Calculated properties

β-phase Si3N4 (0001) surface with areal densities of 6.0 NH2/nm² and 6.0 NH/nm², band of the Si-N stretch of NH2 bonded to Hf and Si (4 modes per cell) at the reacting site after the step N-HfCl3* + N2H4 → N-HfCl2(NHNH2)* + HCl (earlier: HfCl4 binds at N-H and loses Cl as HCl), in-plane cell area of 1.5 nm² | rev-vdW-DF2 (remark: such values missed their lab check in r2SCAN+rVV10; the product may have lower forms) | harmonic wavenumber (intensity-weighted mean): 776 cm-1
amorphous In-Ga-Zn oxide (In:Ga:Zn = 3:1:1), O atom (bonded to 4 In; 3.99 Å from the defect) at an O vacancy holding two H (charge +2; as one H on metal and a hydroxyl; the missing O was bonded to 2 In and 1 Ga; nearest metals Ga at 1.7 Å, In at 2.3 Å, In at 2.9 Å, In at 3.3 Å and Zn at 3.4 Å) | r2SCAN (remark: such values missed their lab check; a learned potential made the glass; includes a lasting rearrangement of the glass) | quadrupole coupling C_Q of ¹⁷O: 2.87 MHz | field-gradient asymmetry η: 0.67
indium gallium zinc oxide (No. 160), Li_Zn, modeled as ordered, charge state q = -1 | r2SCAN | on-site force constant of Li (softest direction): 4.0 eV/Å² | on-site force constant of Li (intermediate direction): 4.2 eV/Å² | on-site force constant of Li (stiffest direction): 4.2 eV/Å²
In-Ga-Zn oxide (amorphous, 5:1:6 metal atomic ratio), H atom (neighbours In at 1.77 Å (which has 4 O); nearest O at 2.61 and 2.74 Å) at an O vacancy holding two H (charge 0; as two H on metals; the missing O was bonded to 1 In and 2 Zn; nearest metals Zn at 1.9 Å, In at 2.1 Å, Zn at 2.1 Å, Zn at 2.8 Å and Zn at 3.0 Å) | HSE06 on r2SCAN geometries (remark: such values missed their lab check, which had only other elements; a learned potential made the glass; includes a lasting rearrangement of the glass) | quadrupole coupling C_Q of ²H: 0.052 MHz | field-gradient asymmetry η: 0.04
amorphous In-Ga oxide (In:Ga = 2:1), O atom (bonded to 3 In and 1 Ga; 3.12 Å from the defect) at an O vacancy (charge 0; the missing O was bonded to 2 In and 1 Ga; nearest metals Ga at 1.6 Å, In at 2.0 Å, In at 2.6 Å, In at 3.1 Å and In at 3.4 Å) | r2SCAN (remark: not checked against measurements; a learned potential made the glass; with the core hole its sign may differ) | initial-state O 1s binding-energy shift (relative to its element's mean in the defect-free film): 0.18 eV | initial-state O 1s binding-energy shift (relative to the same atom without the defect): 0.17 eV
interstitial O near the interfaces of the HfO2/SiO2 stack on Si(001), 1.6 Å into the amorphous HfO2 from interface 2, the first interface of SiO2 with HfO2, bonded to 4 Hf at charge -2, Fermi level at the VBM of Si, against O2 molecules | r2SCAN (remark: one site in one model; not checked against measurements) | formation energy (charge -2): -3.12 eV
amorphous Ga-Zn oxide (Ga:Zn = 2:1), Ga atom (with a share of the trapped electrons; neighbours O at 1.87, 1.89 and 1.94 Å; nearest metal Ga at 2.67 Å; 1.43 Å from the defect) at an O vacancy (charge 0; the missing O was bonded to 2 Ga and 1 Zn; nearest metals Ga at 1.4 Å, Ga at 1.7 Å, Zn at 2.1 Å, Ga at 3.5 Å and Ga at 3.8 Å) | HSE06 on r2SCAN geometries (remark: such values missed their lab check; a learned potential made the glass; the sign means little, as η is near 1) | quadrupole coupling C_Q of ⁷¹Ga: -13.4 MHz | field-gradient asymmetry η: 0.90
ordered Hf0.5Zr0.5O2 (No. 7), O_i, total magnetic moment 0 μB for q = +2 and 1 μB for q = +1, metastable configuration at q = +1 | HSE06 (remark: one charge is never the lowest (negative U)) | transition level above valence band (+2/+1): 1.53 eV | transition level below conduction band (+2/+1): 4.09 eV
In-Ga-Zn oxide (amorphous, 1:3:6 metal atomic ratio), O atom (bonded to 4 Zn; 3.81 Å from the defect) at an O vacancy (charge 0; the missing O was bonded to 1 Ga and 3 Zn; nearest metals Zn at 1.5 Å, Ga at 2.2 Å, Zn at 2.4 Å, Zn at 2.6 Å and Ga at 3.1 Å) | r2SCAN (remark: not checked against measurements; a learned potential made the glass; it may ionize in a larger cell; with the core hole its sign may differ) | initial-state O 1s binding-energy shift (relative to its element's mean in the defect-free film): 0.17 eV | initial-state O 1s binding-energy shift (relative to the same atom without the defect): -0.09 eV
gaseous CoOBr2, name: dibromooxocobalt | binary-encounter-Bethe (BEB) theory on Hartree-Fock orbitals with an ωB97M-V threshold (remark: not checked against measurements; its ionization threshold is unsure) | total electron-impact ionization cross section at 12 eV: 0.251 Å² | total electron-impact ionization cross section at 15 eV: 2.02 Å² | total electron-impact ionization cross section at 20 eV: 4.68 Å²
amorphous In-Ga oxide (In:Ga = 1:5), O atom (bonded to 3 Ga; to 2 Ga without the defect; 3.54 Å from the defect) at interstitial H (charge -1; as a hydroxyl; nearest metals Ga at 2.5 Å, Ga at 2.6 Å, Ga at 2.8 Å, Ga at 3.0 Å and Ga at 3.2 Å) | LAK on r2SCAN geometries (remark: such values missed their lab check; a learned potential made the glass; metals trap two of the electrons, and in HSE06 such forms are almost never as stable as charge +1; includes a lasting rearrangement of the glass) | quadrupole coupling C_Q of ¹⁷O: 3.07 MHz
Co(CH2CHCH2)(CO)3* + O* -> Co(CO)3* + CH2CHCH2O* on Co (0001) | r2SCAN+rVV10//rev-vdW-DF2 (remark: the same calculation in rev-vdW-DF2 missed its lab check; a ligand is bound by another atom than usual; its magnetic state may differ from rev-vdW-DF2's; only an estimate, as no saddle converged) | activation barrier from the separately adsorbed reactants: 1.42 eV